DFT results

PET-MAD-S 1.6 (machine-learned potential) predicts that SnZn2AuBa (I4mm) has a formation energy of -0.50 eV per atom. DFT-LDA gives ZnAg2SiS2Se2 (Fmm2) (remark: doubtful: it includes the strain energy of another functional's geometry) a formation energy of -0.39 eV per atom. HSE06 hybrid DFT gives Zn3RhGa2 (Immm) a formation energy of -0.26 eV per atom. PET-OMat-S (machine-learned potential) gives W2HfTa3 (P4/mmm) a formation energy of -0.01 eV per atom. MS2 gives PtW3Hf2 (R-3m) (remark: doubtful: it includes the strain energy of another functional's geometry) a formation energy of -0.27 eV per atom. SCAN predicts that Co7Al (Fm-3m) (remark: doubtful: it includes the strain energy of another functional's geometry) has a formation energy of -0.17 eV per atom. r2SCAN meta-GGA predicts that CGe6Si (P3m1) has a formation energy of 0.31 eV per atom. SCAN+rVV10 gives Ga2PSb (Cm) a formation energy of -0.24 eV per atom. DFT (PBEsol) predicts that PbZnP2 (I-42d) has a formation energy of 0.02 eV per atom. r2SCAN meta-GGA gives RbSnInBr6 (P312) a formation energy of -1.29 eV per atom. N12 predicts that In4SnS3 (I4/mmm) has a formation energy of -0.18 eV per atom. WC predicts that La2AsTe (P4/mmm) has a formation energy of -1.57 eV per atom. DFT-LDA gives ZnMnSe2 (P-4m2) a formation energy of -0.27 eV per atom. mBEEF predicts that Al2NiPt (I-4m2) has a formation energy of -0.93 eV per atom. N12 predicts that Cu3YLa2O6 (C2/m) (remark: doubtful: it includes the strain energy of another functional's geometry) has a formation energy of -2.32 eV per atom. r2SCAN meta-GGA gives InK2H5 (P4/mmm) a formation energy of -0.12 eV per atom. mBEEF gives TiZr2NbN4 (Pmm2) (remark: doubtful: it includes the strain energy of another functional's geometry) a formation energy of -1.61 eV per atom. optPBE-vdW gives PtIrMoW (Pmmm) a formation energy of -0.27 eV per atom. r2SCAN meta-GGA gives CuMoTi2 (P4/mmm) a formation energy of -0.14 eV per atom. PET-OMat-S (machine-learned potential) gives OsTeSe (Pmn2_1) a formation energy of -0.11 eV per atom. optB88-vdW gives BiTa2Li3O9 (P-3m1) (remark: doubtful: it includes the strain energy of another functional's geometry) a formation energy of -2.26 eV per atom. optB88-vdW gives Sc4C2SbAs (P-6m2) a formation energy of -0.93 eV per atom. r2SCAN+D3(BJ) predicts that Zn2KBO3Br2 (R32) (remark: doubtful: it includes the strain energy of another functional's geometry) has a formation energy of -1.98 eV per atom. PET-MAD-S 1.6+D3(BJ) (machine-learned potential) predicts that AgCuSc2Se4 (I-42m) has a formation energy of -1.11 eV per atom. AM05 gives GaIn5As2Sb4 (C2) (remark: doubtful: it includes the strain energy of another functional's geometry) a formation energy of -0.13 eV per atom. DFT-LDA predicts that TiZrS2Se2 (P3m1) has a formation energy of -1.37 eV per atom. AM05 gives Au2CuV (I-4m2) (remark: not the ground state) a formation energy of 0.08 eV per atom. DFT-LDA gives LiKGeF6 (P312) (remark: doubtful: it includes the strain energy of another functional's geometry) a formation energy of -2.95 eV per atom. DFT-LDA gives K3Cu3Sb2 (R-3m) a formation energy of -0.21 eV per atom. PET-OMAD-S (machine-learned potential) predicts that In2CaTe4 (Cccm) has a formation energy of -0.65 eV per atom. r2SCAN meta-GGA predicts that Ba4H4IBr3 (I4mm) has a formation energy of -1.67 eV per atom. GAM predicts that ordered Cd0.4Zn0.6Te (I-4m2) has a formation energy of -0.35 eV per atom.